First-principles data

tetragonal (P42/nmc) HfO2 with Al on 6.25% of the cation sites and compensating vacancies on 1.56% of the O sites, clamped to the polar phase's (111) plane at -2% biaxial strain, in its own lowest orientation, one quasi-random Hf30Al2O63 cell; DFT-PBEsol (remark: not checked against measurements; the tetragonal cell is distorted, and is tetragonal only on average); average high-frequency dielectric constant ε∞: 5.00
monoclinic Ga2O3, Cu substituting for Ga, charge +1, spin 3/2, on the Ga site with 6 O at a mean 2.00 Å, about Cs symmetry, nucleus: O with 3 Ga at 1.86 to 2.08 Å and 1 Cu at 2.03 Å, 2.03 Å from the atom with the most spin, mean of 2 alike; r2SCAN on HSE06 geometries (remark: in a test radical the isotropic part was over 25% off the all-electron value); isotropic hyperfine parameter a for ¹⁷O: -17.2 MHz; b(¹⁷O) in A∥ = a + 2b: -7.97 MHz
MoS2 monolayer on a polar CuGaP2Se6 monolayer, (2×2)/(1×1) heterostructure, polar layer lattice-matched by strain, upon switching its polarization from away from to toward MoS2; HSE06-D3(BJ) on r2SCAN+rVV10 geometries (remark: not checked against measurements; probably too large, from the D3 term); energy change per unit area: -3.89 meV/Å^2
Ti5Si3 [P63/mcm], interstitial Co; DFT (r2SCAN); Co site moment, m(Co): 0.0 μB; relaxation volume: 9.7 Å3; nearest Co–Ti separation: 2.14 Å
amorphous InGaZnO4, O atom (bonded to 3 In and 1 Zn; 2.58 Å from the defect) at interstitial H (charge +1; as a hydroxyl; nearest metals Zn at 2.4 Å, In at 2.7 Å, In at 2.9 Å, Zn at 2.9 Å and In at 2.9 Å); HSE06 on r2SCAN geometries (remark: such values missed their lab check; a learned potential made the glass; includes a lasting rearrangement of the glass); C_Q(¹⁷O): 5.13 MHz
AlH[CH3C(NCH3)2] adsorbate on the (111) facet of Rh, Me-amd: N,N'-dimethylacetamidinate; rev-vdW-DF2 (remark: this method missed its lab check); reaction energy to form it from solid aluminum and gaseous CH4, NH3 and H2: 0.83 eV
zincblende GaAs [F-43m], Cl substituting for As, q = +2, n_def = 1 × 10²⁰ cm⁻³, no scattering by free carriers; HSE06 (partly with r2SCAN force constants) + T-matrix and Boltzmann transport (remark: the same calculation in r2SCAN missed its lab check on dopants that give free carriers; the defect's scattering is probably a little low; rough, as a distortion around the defect is nearly unstable); phonon thermal conductivity kph at 300 K for a Casimir length of 20 nm: 5.54 W/(m K); phonon thermal conductivity kph at 300 K for a Casimir length of 100 nm: 9.73 W/(m K); phonon thermal conductivity kph at 300 K for a Casimir length of 1000 nm: 14.0 W/(m K)
rutile TiO2 with 1 Al for Ti and 1 F for O in 8 formula units, lowest arrangement found, (001) film at 0% biaxial strain, space group Cm; r2SCAN+rVV10 (remark: not checked against measurements); fraction of O character at the top of the valence band: 0.96; proportion of the conduction band edge derived from titanium states: 0.93; proportion of the conduction band edge derived from oxygen states: 0.06
surface reaction CHCCH_ads → CHC_ads + CH_ads on RuAl(100), Al termination; rev-vdW-DF2 (remark: this method missed its lab check); reaction barrier measured from the adsorbed reactant: 1.41 eV
bare anatase TiO2(001), surface O atom (bonded to 2 Ti; level with the surface's top heavy atom; one of 9 alike); HSE06 ΔSCF on r2SCAN+rVV10 geometries (remark: the real surface's full reconstruction is left out); O 1s XPS binding energy on the vacuum scale with single-line experimental calibration: 534.48 eV; ΔEB(O 1s) relative to the substrate line: -0.65 eV
gas-phase reaction BMe2(hfac) → BMe2 + hfac, hfac: hexafluoroacetylacetonato; a collision-limit estimate on ωB97M-V//PBE0-D3(BJ) (remark: not checked against measurements); log10 k∞ (s⁻¹), upper bound, 200 °C: -39.3; log10 k∞ (s⁻¹), upper bound, 300 °C: -28.6; log10 k∞ (s⁻¹), upper bound, 400 °C: -21.2
surface obtained by adding 6.8 HF units per nm² to clean Si(100) with p(2×2) dimer buckling, recoil ejection of F from the surface, outermost F coordinated to 1 Si of the surface, one run after a 8.629 eV kick straight out along the normal, lateral cell area 1.18 nm², 0 K; r2SCAN molecular dynamics; vertical rise Δz of F at 75.25 fs: 3.54 Å
Ga-Zn-O in the amorphous phase (Ga:Zn at. ratio 2:1), O atom (bonded to 3 Ga; 3.50 Å from the defect) at interstitial H (charge +1; as a hydroxyl; nearest metals Ga at 2.4 Å, Zn at 2.5 Å, Ga at 2.7 Å, Ga at 2.8 Å and Zn at 2.8 Å); HSE06 on r2SCAN geometries (remark: such values missed their lab check; a learned potential made the glass); C_Q(¹⁷O): 5.63 MHz
amorphous indium gallium zinc oxide with an atomic ratio of In:Ga:Zn = 2:2:1, O atom (bonded to 4 In; to 2 In and 1 Zn without the defect; 3.47 Å from the defect) at interstitial H (charge -1; as a hydroxyl; nearest metals In at 2.5 Å, Zn at 2.5 Å, In at 2.9 Å, Zn at 3.0 Å and In at 3.2 Å); DFT (r2SCAN) (remark: such values missed their lab check; a learned potential made the glass; metals trap two of the electrons, and in HSE06 such forms are almost never as stable as charge +1; includes a lasting rearrangement of the glass); C_Q(¹⁷O): -1.41 MHz; ηQ: 0.86
NiAs-type BiNi; DFT-PBEsol; lattice parameter a: 4.107 Å; cell parameter along the c axis: 5.165 Å; vs measured: a = 4.08, c = 5.36 Å (NiAs type (B8))
clean TiN (100) facet, reaction Ru(dmbd)(CO)3 → Ru(dmbd)(CO)2* + CO* (Ru(dmbd)(CO)3 = tricarbonyl(2,3-dimethylbutadiene)ruthenium) at a full inhibitor layer of pyridine (bound by pyridine → C5H4N* + ½ H2; 4.5 per nm²), less one molecule per cell,, 1.78 nm² supercell; r2SCAN+rVV10 (remark: not checked against measurements; its electronic state is in doubt); energy barrier with respect to the adsorbed state: 1.55 eV